Computed values

At the r2SCAN+D4 level, ordered In0.75Ga0.25Se (space group P3m1) (under biaxial strain of -1% in the (0001) plane) shows a hole conductivity effective mass (directional harmonic mean) of 0.240 m_0.
At the r²SCAN level, MgAl2SnO6 (space group R32) (at 12 GPa) shows a hole conductivity effective mass (directional harmonic mean) of 0.767 m_0.
At the GFN1-xTB (tight binding) level, HfGeSi4N8 (space group I-4) (uniaxially strained by +0.5% along [001]) (remark: doubtful) shows a hole conductivity effective mass (directional harmonic mean) of 6.458 m_0.
At the PBEsol level, Ge3Si3N8 (space group C2) (-2% biaxial strain in the (100) plane) (remark: doubtful) shows a hole conductivity effective mass (directional harmonic mean) of 1.317 m_0 and an energy difference ΔE with respect to the unstrained lattice of 7.684 meV atom⁻¹.
According to revPBE, KBiTi2O6 (space group Fm-3m) (at p = 2 GPa) (remark: doubtful) has a hole conductivity effective mass (directional harmonic mean) of 1.403 m_0.
At the PBEsol level, CdZnSe2 (space group P3m1) (+1.5% shear strain between [1-100] and [0001]) (remark: doubtful: the differences between the cells may be largely numerical noise or rounding) shows a hole conductivity effective mass (directional harmonic mean) of 0.194 m_0.
At the PBE level, lanthanum yttriate (space group P3m1) (uniaxially strained by +0.75% along [0001]) (remark: doubtful) shows a hole conductivity effective mass (directional harmonic mean) of 1.172 m_0.
According to PBE+D3(BJ), BiSbSe3 (space group Cm) (remark: doubtful: the gap is so narrow that the bands may be inverted) has a hole conductivity effective mass (directional harmonic mean) of 0.379 m_0.